compound, space group, system, method, remark, calculated VBM–CBM gap [eV], experiment
trigonal BaIrRhO6, "P312, trigonal", +0.5% [0001] uniaxial strain, DFT-HSE06, doubtful, 0.48, -
gamma-P3N5, Imm2, -, DFT (LDA), -, 2.57, "P3N5 (amorphous): optical gap 5.1 eV (film, approximate value)"
orthorhombic RbSc2Cl7, "Cmmm, orthorhombic", -, GW (G0W0@HSE06), -, 5.47, -
Zn5SnSi, P4/mmm, -, HISS, -, 0.00, -